Computed values

When an O atom (bonded to 2 In and 1 Ga; to 2 In, 1 Ga and 1 Zn without the defect; 2.88 Å from the defect) at an O vacancy holding two H (charge +2; as one H on metal and a hydroxyl; the missing O was bonded to 2 In and 1 Ga; nearest metals Ga at 1.9 Å, In at 2.0 Å, In at 2.3 Å, Ga at 3.3 Å and Zn at 3.6 Å) in non-crystalline InGaZnO4 formed by cooling at 3 kelvin per picosecond is calculated with DFT-r2SCAN (remark: not checked against measurements; a learned potential made the glass; without the cell's charged background, about 0.2 eV higher per unit of positive charge; with the core hole its sign may differ), the initial-state O 1s core-level binding energy shift relative to the O average in the defect-free film is 0.37 eV and the O 1s binding energy shift in the initial-state approximation, relative to the same atom without the defect is 0.19 eV.